Computed values

[r2SCAN with a full core hole] amorphous In-Zn mixed oxide with a molar In-to-Zn ratio of 1:2, O atom (neighbours Zn at 1.94 Å (which has 4 O), In at 2.06 Å (5 O), In at 2.10 Å (6 O)), defect-free, quenched sample 2, 1 eV broadening, energy scale calibrated to ZnO's measured peak (remark: not checked against measurements; a learned potential made the glass): O K-edge absorption cross section at the 1st of 2 peaks = 0.85 Mb, O K-edge absorption cross section at the 2nd of 2 peaks = 0.85 Mb
[LAK with a full core hole on r2SCAN geometries] amorphous InGaZnO4 (cooled at 270 K/ps), O atom (neighbours Zn at 1.96 Å (which has 4 O), In at 2.03 Å (5 O), In at 2.13 Å (6 O)), defect-free, quenched sample 6, 1 eV broadening, energy scale calibrated to ZnO's measured peak (remark: not checked against measurements; a learned potential made the glass): O K-edge absorption cross section at the 1st of 3 peaks = 0.65 Mb, O K-edge absorption cross section at the 2nd of 3 peaks = 0.73 Mb, O K-edge XAS peak height (absolute cross section, 3rd of 3 peaks) = 0.88 Mb
[r2SCAN with half a core hole] amorphous Ga-Zn mixed oxide with a molar Ga-to-Zn ratio of 1:1, O atom (neighbours Ga at 1.85 Å (which has 4 O), Ga at 1.96 Å (5 O), Zn at 2.01 Å (4 O), Ga at 2.18 Å (5 O)), defect-free, quenched sample 5, 1 eV broadening, energy scale calibrated to ZnO's measured peak (remark: not checked against measurements; a learned potential made the glass): O K-edge absorption cross section at the 1st of 2 peaks = 0.99 Mb, O K-edge absorption cross section at the 2nd of 2 peaks = 1.25 Mb
[r2SCAN with a full core hole] amorphous In-Zn oxide (In:Zn = 5:1), O atom (of a hydroxyl; neighbours In at 2.13 Å (which has 6 O), In at 2.29 Å (5 O), In at 2.36 Å (6 O); H at 0.968 Å; 0.97 Å from the defect) at interstitial H (charge +1; as a hydroxyl; nearest metals In at 2.5 Å, In at 2.6 Å, In at 2.7 Å, In at 2.8 Å and In at 3.2 Å), 1 eV broadening, energy scale calibrated to ZnO's measured peak (remark: not checked against measurements; a learned potential made the glass): O K-edge absorption cross section at the 1st of 2 peaks = 1.27 Mb, O K-edge absorption cross section at the 2nd of 2 peaks = 1.01 Mb
[r2SCAN with half a core hole] amorphous Ga-Zn mixed oxide with a molar Ga-to-Zn ratio of 5:1, O atom (neighbours Ga at 1.77 Å (which has 4 O), Ga at 1.78 Å (4 O); 2.84 Å from the defect) at an O vacancy (charge +2; the missing O was bonded to 3 Ga; nearest metals Ga at 2.2 Å, Ga at 2.4 Å, Ga at 2.5 Å, Ga at 2.5 Å and Ga at 2.8 Å), 1 eV broadening, energy scale calibrated to ZnO's measured peak (remark: not checked against measurements; a learned potential made the glass; includes a lasting rearrangement of the glass): O K-edge absorption cross section at the 1st of 4 peaks = 1.10 Mb, O K-edge absorption cross section at the 2nd of 4 peaks = 0.65 Mb, O K-edge XAS peak height (absolute cross section, 3rd of 4 peaks) = 0.55 Mb, photoabsorption cross-section σ at O K-edge peak 4 of 4 = 0.49 Mb
[LAK with a full core hole on r2SCAN geometries] amorphous phase of In-Ga-Zn-O with 2:1:3 cation stoichiometry, O atom (neighbours Ga at 1.86 Å (which has 4 O), Zn at 1.98 Å (4 O), Zn at 2.06 Å (4 O), In at 2.25 Å (6 O)), defect-free, quenched sample 6, 1 eV broadening, energy scale calibrated to ZnO's measured peak (remark: not checked against measurements; a learned potential made the glass): O K-edge absorption cross section at the 1st of 2 peaks = 1.14 Mb, O K-edge absorption cross section at the 2nd of 2 peaks = 0.87 Mb
[r2SCAN with a full core hole] amorphous In-Ga-Zn oxide (In:Ga:Zn = 1:2:1), O atom (neighbours Ga at 1.84 Å (which has 4 O), Zn at 2.00 Å (4 O), In at 2.07 Å (6 O)), defect-free, quenched sample 6, 1 eV broadening, energy scale calibrated to ZnO's measured peak (remark: not checked against measurements; a learned potential made the glass): O K-edge absorption cross section at the 1st of 3 peaks = 1.00 Mb, O K-edge absorption cross section at the 2nd of 3 peaks = 0.63 Mb, O K-edge XAS peak height (absolute cross section, 3rd of 3 peaks) = 0.40 Mb
[LAK with a full core hole on r2SCAN geometries] amorphous phase of In-Ga-Zn-O with 5:1:6 cation stoichiometry, O atom (neighbours Ga at 1.86 Å (which has 4 O), In at 2.13 Å (4 O), In at 2.19 Å (5 O); 1.49 Å from the defect) at an O vacancy (charge +2; the missing O was bonded to 2 In and 1 Ga; nearest metals Ga at 1.8 Å, In at 2.4 Å, In at 2.6 Å, Zn at 3.2 Å and In at 3.5 Å), 1 eV broadening, energy scale calibrated to ZnO's measured peak (remark: not checked against measurements; a learned potential made the glass): O K-edge absorption cross section at the 1st of 3 peaks = 1.15 Mb, O K-edge absorption cross section at the 2nd of 3 peaks = 0.60 Mb, O K-edge XAS peak height (absolute cross section, 3rd of 3 peaks) = 0.43 Mb